Computed values

Task: estimate the r²SCAN result for the (110) surface of tetragonal Al<sub>8</sub>Cu<sub>4</sub>Eu in #139 (outermost layer a half-occupied layer of EuCu<sub>2</sub>, subsurface 2 Al).
Answer: isotropic part of the surface stress tensor (positive for tension) 1.3 N/m

Task: estimate the r2SCAN with HSE06 band edges result for Cl on O's site in Na2Sb4O7 in C2/c (site 8f at 0.21 0.32 0.04) (remark: further charges may be stable).
Answer: E<sub>ZPL</sub> (hole capture, initial charge -1) 2.20 eV, Franck-Condon shift d<sub>FC</sub> for capture of a hole by a center of charge -1 0.88 eV, average phonon energy for hole capture in charge state -1 46 meV, Huang–Rhys factor S (lower bound, hole capture, q = -1) 19.1, classical hole capture barrier (q = -1) 0.50 eV and peak emission energy E<sub>em</sub> for hole capture at charge -1 (if radiative) 1.32 eV

Task: estimate the r²SCAN result for the (110) surface of HoFe4Al8 in I4/mmm (ending in half a plane of Fe over 2 Al) (remark: 4f moments left out).
Answer: Fe magnetic moment (topmost sites, within atomic spheres) 2.75 Bohr magnetons

Task: estimate the r²SCAN result for the (100) surface of Ca6HfO8 in Fm-3m (ending in O over Ca4O2, from the bulk band edges).
Answer: IP 4.79 eV

Q: What does HSE give for C migration by the interstitial mechanism in ZrSiO4 (zircon-type, charge +4) (remark: this method missed its lab check)?
A: The migration energy along the [0 0 1] direction is 2.08 eV.

Q: What does r²SCAN give for the (111) surface of orthorhombic barium cuprate (BaCuO<sub>2</sub>) in #63 (outermost layer a half-occupied layer of Cu, subsurface O)?
A: The Cu magnetic moment (topmost sites, within atomic spheres) is 0.18 Bohr magnetons.

Q: What does HSE give for a strontium atom occupying a silver lattice site (Sr<sub>Ag</sub>) in monoclinic Ag<sub>4</sub>CdS<sub>7</sub>Si<sub>2</sub> in #9 (4a site at (0, 0.1, 0))?
A: The (+/−) level relative to the valence band maximum is 2.20 eV and the (+/−) level's depth below the conduction band minimum is 0.18 eV.

Task: estimate the r2SCAN with HSE06 band edges result for a tin atom occupying an antimony lattice site (Sn<sub>Sb</sub>) in tetragonal FePtSb<sub>2</sub>Ti<sub>2</sub> in #122 (defect formation energy minimized over growth conditions).
Answer: formation energy in the 0 charge state with the Fermi level at the valence band maximum 0.72 eV and formation energy in the -1 charge state with the Fermi level at the valence band maximum 0.90 eV